isolated neutral Cl–Hf diatomic system, lowest electronic state found, spin-unrestricted by scalar-relativistic ωB97M-V (remark: unlike r2SCAN's) => net number of unpaired spins (1.2 Å apart) 1